DFT results

| Crystal | Symmetry | Case | Functional | Remark | Surface energy [J/m²] |
|---|---|---|---|---|---|
| ThPt3 | #221 | (2 1 1) face | DFT (r2SCAN) | - | 1.53 |
| La3SnSb4S12 | #1 | (1 0 1) face | r²SCAN+rVV10 | - | 0.48 |
| Ni2Pd4Pt3 | #107 | (1 0 9) face | DFT (r2SCAN) | - | 1.68 |
| Cs2NaTlF6 | Fm-3m | (100) surface | r²SCAN+rVV10 | - | 0.51 |
| Sc2Hf3Pt3Cu2Sn5 | #5 | (2 2 1) face | DFT (r2SCAN) | may be polar | 1.80 |
| Ta3Cr3C | #227 | (1 1 1) face, spin polarisation off | DFT (r2SCAN) | - | 3.06 |
| Cd2OS | #122 | (1 0 3) face | DFT (r2SCAN) | - | 0.71 |
| YRh3O6 | #12 | (0 0 1) face | DFT (r2SCAN) | - | 1.47 |
| PtTcP8F24 | #215 | (1 0 0) face | r²SCAN+rVV10 | - | 0.06 |
| Sc5Pd4Pt5ZnSn4 | I-4 | (110) surface | DFT-LDA | - | 1.49 |
| Zr4W3Mo3Re2 | #166 | (11-26) face | DFT (r2SCAN) | - | 2.99 |
| Ba24Ir(BO3)8P7 | #164 | (10-11) face | DFT (r2SCAN) | - | 0.67 |
| LaSCl | #129 | (2 0 1) face | DFT (r2SCAN) | - | 0.43 |
| Ca3Ga2Te2O12 | #1 | (1 0 -1) face | DFT (r2SCAN) | may be polar | 1.25 |
| Zr2Mo3C5 | #194 | (10-12) face | DFT (r2SCAN) | - | 2.56 |
| Ba4Mn3Hf(PO4)8 | #12 | (2 0 1) face | r²SCAN+U | may be polar | 0.79 |
| Rh5CuIn6 | #59 | (0 1 0) face | r²SCAN+rVV10 | - | 1.36 |
| Hg4CdTe5 | P3m1 | (11-20) surface | r²SCAN+rVV10 | - | 0.25 |
| Mg2TaN3 | #12 | (1 3 1) face | DFT (r2SCAN) | - | 1.27 |
| La4NiN2 | Cmcm | (001) surface | DFT (r2SCAN) | - | 0.76 |
| Ti3Os2SnO | #227 | (3 1 1) face | DFT (r2SCAN) | - | 1.88 |
| Rb4AsBr3 | P21 | (201) surface | r²SCAN+rVV10 | - | 0.19 |
| Na2W2O7 | #64 | (0 1 0) face | DFT (r2SCAN) | - | 0.63 |
| K4Zn2OS3 | #8 | (0 0 1) face | DFT (r2SCAN) | - | 0.24 |
| Na7AgSi4O12 | #1 | (1 0 0) face | DFT (r2SCAN) | - | 0.48 |
| V3OsBe8 | P3m1 | (20-21) surface | DFT (r2SCAN) | - | 3.20 |
| Cu2In2O5 | #33 | (1 0 0) face | r²SCAN+U+rVV10 | - | 1.63 |
| Ag2MgSiSe4 | #82 | (1 3 2) face | r²SCAN+rVV10 | perhaps lowered by a distortion | 0.59 |
| ZrTaVCo3Sn2Bi | #8 | (0 1 0) face, spin polarisation off | DFT (r2SCAN) | - | 2.00 |
| TiBeSi | P63/mmc | (11-28) surface | DFT (r2SCAN) | - | 2.09 |
| YCoSi2 | Cmcm | (151) surface, no spin | DFT (r2SCAN) | - | 1.70 |
| LaNb2O6 | C2/m | (10-1) surface | DFT (r2SCAN) | perhaps lowered by a distortion | 0.71 |